DFT results

[r2SCAN] Ga-Zn-O in the amorphous phase (Ga:Zn at. ratio 2:1), Ga atom (bonded to 4 O; 3.53 Å from the defect) at interstitial H (charge -1; as H on metal; nearest metals Ga at 1.6 Å, Ga at 3.3 Å, Ga at 3.4 Å, Ga at 3.5 Å and Ga at 3.5 Å) (remark: such values missed their lab check; a learned potential made the glass; usually not the lowest form at this charge): ⁷¹Ga C_Q = -14.7 MHz, asymmetry parameter η of the electric field gradient tensor = 0.89
[HSE06 on r2SCAN geometries] amorphous In-Ga oxide (In:Ga = 1:5), Ga atom (bonded to 5 O; 3.90 Å from the defect) at an O vacancy holding one H (charge -1; as H on metal; the missing O was bonded to 3 Ga; nearest metals Ga at 1.9 Å, Ga at 2.1 Å, Ga at 2.2 Å, Ga at 3.2 Å and Ga at 3.3 Å) (remark: such values missed their lab check; a learned potential made the glass; metals trap two of the electrons, and in HSE06 such forms are almost never as stable as charge +1): ⁷¹Ga C_Q = 13.4 MHz
[r2SCAN] amorphous Ga-Zn oxide (Ga:Zn = 5:1), Ga atom (bonded to 5 O; 3.94 Å from the defect) at an O vacancy with one H 3.9 Å away (charge -1; as H on metal; the missing O was bonded to 2 Ga and 2 Zn; the metals nearest to the vacant site are Ga at 1.4 Å, Ga at 1.7 Å, Ga at 2.1 Å, Ga at 3.0 Å and Ga at 3.6 Å) (remark: such values missed their lab check; a learned potential made the glass; metals trap two of the electrons; the sign means little, as η is near 1): ⁷¹Ga C_Q = 13.8 MHz, asymmetry parameter η of the electric field gradient tensor = 0.92
[LAK on r2SCAN geometries] amorphous Ga₂O₃ (a-Ga₂O₃), Ga atom (neighbours O at 1.83, 1.86 and 1.87 Å; H at 1.63 Å; nearest metal Ga at 3.09 Å; 1.63 Å from the defect) at interstitial H (charge -1; as H on metal; nearest metals Ga at 1.6 Å, Ga at 1.8 Å, Ga at 3.3 Å, Ga at 3.3 Å and Ga at 3.4 Å) (remark: such values missed their lab check; a learned potential made the glass; usually not the lowest form at this charge): ⁷¹Ga C_Q = 14.6 MHz, asymmetry parameter η of the electric field gradient tensor = 0.42
[r2SCAN] In-Ga-O in the amorphous phase (In:Ga at. ratio 1:2), Ga atom (bonded to 4 O; 3.23 Å from the defect) at interstitial H (charge -1; as a hydroxyl; nearest metals Ga at 2.4 Å, Ga at 2.5 Å, Ga at 2.8 Å, In at 2.9 Å and In at 3.2 Å) (remark: such values missed their lab check; a learned potential made the glass; metals trap two of the electrons, and in HSE06 such forms are almost never as stable as charge +1; includes a lasting rearrangement of the glass): ⁷¹Ga C_Q = -13.6 MHz, asymmetry parameter η of the electric field gradient tensor = 0.65
[LAK on r2SCAN geometries] Ga-Zn-O in the amorphous phase (Ga:Zn at. ratio 1:1), Ga atom (bonded to 4 O; 2.81 Å from the defect) at interstitial H (charge -1; as H on metal; nearest metals Zn at 1.6 Å, Zn at 1.7 Å, Ga at 2.8 Å, Ga at 3.3 Å and Zn at 3.4 Å) (remark: such values missed their lab check; a learned potential made the glass; usually not the lowest form at this charge; includes a lasting rearrangement of the glass): ⁷¹Ga C_Q = -11.0 MHz
[LAK on r2SCAN geometries] amorphous InGaZnO_x (In/Ga/Zn molar ratio 1/4/1), Ga atom (bonded to 4 O; 3.80 Å from the defect) at an O vacancy holding one H (charge +1; as H on metal; the missing O was bonded to 2 Ga and 1 Zn; nearest metals Zn at 1.6 Å, Ga at 1.7 Å, Ga at 3.1 Å, Ga at 3.1 Å and Ga at 3.3 Å) (remark: such values missed their lab check; a learned potential made the glass): ⁷¹Ga C_Q = 23.6 MHz
[HSE06 on r2SCAN geometries] amorphous InGaZnO_x (In/Ga/Zn molar ratio 2/3/1), Ga atom (bonded to 5 O; 3.73 Å from the defect) at interstitial H (charge -1; as a hydroxyl; nearest metals Ga at 2.3 Å, In at 2.7 Å, In at 2.8 Å, In at 3.1 Å and Ga at 3.2 Å) (remark: such values missed their lab check; a learned potential made the glass; it may ionize in a larger cell; metals trap two of the electrons, and in HSE06 such forms are almost never as stable as charge +1): ⁷¹Ga C_Q = -5.7 MHz
[LAK on r2SCAN geometries] amorphous InGaZnO4 (cooled at 3 K/ps), Ga atom (bonded to 4 O; 3.78 Å from the defect) at interstitial H (charge -1; as H on metal; nearest metals Zn at 1.6 Å, Ga at 1.7 Å, Zn at 3.0 Å, Ga at 3.2 Å and In at 3.3 Å) (remark: such values missed their lab check; a learned potential made the glass; usually not the lowest form at this charge): ⁷¹Ga C_Q = -12.8 MHz